First-principles data

With DFT-LDA, we obtain for Co3NiSi8 (R-3m) (+1% uniaxial strain along [11-20]) a D(E) averaged from about 0.4 eV below to about 0.4 eV above E$_F$ of 0.285 states/eV per atom.
With DFT (PBE), we obtain for HfSiW$_{2}$O$_{10}$ (No. 25) (on the lattice of HfGeW2O10) (remark: doubtful) a D(E) averaged from about 0.4 eV below to about 0.4 eV above E$_F$ of 0.082 states/eV per atom.
Calculations on MoReS$_4$ (C2/m) (uniaxial strain ∥ [001]: +1%) with r²SCAN+D3(BJ) yield a D(E) averaged from about 0.4 eV below to about 0.4 eV above E$_F$ of 0.406 states/eV per atom, a strain energy of 0.794 meV/atom and a uniaxial stress (+ tensile, − compressive) of 1.424 GPa.
Calculations on BaMoP$_2$O$_8$ (C2/m) (-0.8% (001) biaxial strain) with r²SCAN+rVV10 (remark: doubtful) yield a D(E) averaged from about 0.4 eV below to about 0.4 eV above E$_F$ of 0.216 states/eV per atom and a spin polarization near the Fermi level of 100 %.
Calculations on Ta$_3$Si (P4$_2$/n) with r²SCAN+SOC yield a D(E) averaged from about 0.4 eV below to about 0.4 eV above E$_F$ of 0.545 states/eV per atom.
Calculations on TiRuIr2O8 (Cmm2) (-0.8% uniaxial strain along [010]) with DFT (PBE) yield a D(E) averaged from about 0.4 eV below to about 0.4 eV above E$_F$ of 0.495 states/eV per atom, a strain energy of 0.893 meV/atom and a uniaxial stress (+ tensile, − compressive) of -3.054 GPa.
With rev-vdW-DF2, we obtain for Ti2NbVO8 (Cmm2) (remark: doubtful: the average over energy may be far from the value at the Fermi level itself, and can even change the other way) a D(E) averaged from about 0.4 eV below to about 0.4 eV above E$_F$ of 0.394 states/eV per atom and a spin polarization near the Fermi level of 75.82 %.
With PBE+D3(BJ), we obtain for ScB$_7$N$_8$ (Imm2) (remark: doubtful) a D(E) averaged from about 0.4 eV below to about 0.4 eV above E$_F$ of 0.088 states/eV per atom.
Calculations on Hf$_4$Ti$_3$N$_7$ (C2/m) (uniaxial strain ∥ [010]: -1%) with r2SCAN meta-GGA yield a D(E) averaged from about 0.4 eV below to about 0.4 eV above E$_F$ of 0.361 states/eV per atom, a strain energy of 1.529 meV/atom and a uniaxial stress (+ tensile, − compressive) of -4.506 GPa.
Calculations on NbW$_2$MoSe$_8$ (Pmm2) with GFN1-xTB (tight binding) yield a D(E) averaged from about 0.4 eV below to about 0.4 eV above E$_F$ of 0.306 states/eV per atom.
With DFT-LDA, we obtain for Hf$_3$SnSe$_8$ (P$\bar{3}$m1) (+1.6% (0001) biaxial strain) a D(E) averaged from about 0.4 eV below to about 0.4 eV above E$_F$ of 0.217 states/eV per atom.
With DFT (PBEsol), we obtain for Hf$_3$Ni$_2$Si$_3$ (Cmcm) (-3% biaxial (001) strain at constant perpendicular cell length) a D(E) averaged from about 0.4 eV below to about 0.4 eV above E$_F$ of 0.484 states/eV per atom, a strain energy of 39.98 meV/atom and an average in-plane stress (σ$_{xx}$ + σ$_{yy}$)/2 (tensile > 0) of -15.20 GPa.
Calculations on MoNbTi$_2$O$_8$ (C2/m) (-3% (010) biaxial strain) with r2SCAN meta-GGA yield a D(E) averaged from about 0.4 eV below to about 0.4 eV above E$_F$ of 0.225 states/eV per atom, a spin polarization near the Fermi level of 58.92 % and a largest local magnetic moment (spin contribution) of 2.114 μ_B.
With WC, we obtain for Ta$_4$WZr$_2$C$_7$ (Cm) a D(E) averaged from about 0.4 eV below to about 0.4 eV above E$_F$ of 0.288 states/eV per atom.
Calculations on Ti$_3$V$_3$C$_2$N$_4$ (C2/m) (+2.4% (001) biaxial strain) with r2SCAN meta-GGA yield a D(E) averaged from about 0.4 eV below to about 0.4 eV above E$_F$ of 0.493 states/eV per atom, a strain energy of 18.72 meV/atom and an average in-plane stress (σ$_{xx}$ + σ$_{yy}$)/2 (tensile > 0) of 12.99 GPa.
Calculations on VPt$_2$Si$_3$ (Pmc2$_1$) (+1.2% (001) biaxial strain) with r2SCAN meta-GGA yield a D(E) averaged from about 0.4 eV below to about 0.4 eV above E$_F$ of 0.344 states/eV per atom, a strain energy of 4.566 meV/atom and an average in-plane stress (σ$_{xx}$ + σ$_{yy}$)/2 (tensile > 0) of 4.233 GPa.